Simulation summary

When the transition state of the gas-phase reaction Hf(N(CH3)2)3Cp + SiH(NH2)3 → HfH(N(CH3)2)2Cp + Si(NH2)3(N(CH3)2) (singlet path, step 2 of 2; second reactant: a molecular model of a hydride on nitride; surface modeled: silicon nitride) is calculated with ωB97X-D3(BJ), the magnitude of the imaginary vibrational frequency is 66 cm^-1, the additional inter-reactant Hf–N bond distance is 2.38 Å, the order of the additional hafnium-nitrogen bond between the two reacting species from Mayer analysis is 0.45, the additional inter-reactant Hf–Si bond distance is 2.95 Å, the order of the additional hafnium-silicon bond between the two reacting species from Mayer analysis is 0.17 and the q_Hirshfeld (first reactant fragment) is -0.16 e.